When Rh$_8$Sb$_2$Zr(001) in Immm (slab thickness = 12.1 Å) is calculated with DFT-HSE06, the electronic density of states near the Fermi level (within about 0.2 eV) is 0.676 states/eV per atom.